Calculated properties

TiGeO<sub>4</sub> (I4<sub>1</sub>md, No. 109) by MACE-MPA-0 (machine-learned potential) (remark: doubtful: the cell and its end members may not have kept one structure) => energy of mixing from GeO2 and TiO2 in the P42/mnm structure 19.82 meV/atom